Calculated properties

We ran DFT-PBEsol on rhombohedral AgGa [#166] and found that its logarithmic average phonon frequency ω_log is 9.0 meV, its λ_L (clean limit) is 27 nm, its coherence length ξ of the defect-free superconductor is 445 nm, its superconducting gap variation over the Fermi surface is 58 % and its electron–phonon coupling constant times mean square phonon energy is 93 meV².
When hexagonal Y3Ge5 [#189] is calculated with DFT-PBEsol, the logarithmic average phonon frequency ω_log is 12.5 meV, the λ_L (clean limit) is 63 nm, the coherence length ξ of the defect-free superconductor is 242 nm, the superconducting gap variation over the Fermi surface is 77 % and the electron–phonon coupling constant times mean square phonon energy is 144 meV².
We ran DFT-PBEsol on tetragonal LiCuAs [#129] and found that its logarithmic average phonon frequency ω_log is 16.9 meV, its electron–phonon coupling constant times mean square phonon energy is 134 meV² and its B_c(0 K) is 0 mT.
We ran DFT-PBEsol on inverse perovskite Ti3InC and found that its logarithmic average phonon frequency ω_log is 21.9 meV and its electron–phonon coupling constant times mean square phonon energy is 213 meV².